Calculated properties

Q: What does DFT-r2SCAN give for Zn at the Σ5 (210)[001] symmetric tilt grain boundary in fcc Ir (substituting for Ir 1.8 Å from the boundary plane, one solute atom per 0.83 nm²) (remark: this method missed its lab check)?
A: The segregation energy from substitutional solution in bulk iridium (negative when the solute is bound) is -0.10 eV.